First-principles data

| Compound | Theory | Remark | Reaction energy with each species adsorbed separately [eV] |
|---|---|---|---|
| the reaction CH3C(C)CCH2* → CH3C(C)CCH* + H* on Ru(0001) | optB88-vdW//rev-vdW-DF2 | not checked against measurements | -0.21 |
| the reaction MoCp2Cl2* → Mo(cyclo[CCHCHCHCH])CpCl2* + H* on Mo(110) | r²SCAN+rVV10//rev-vdW-DF2 | this method puts whole depositions too far uphill | -4.05 |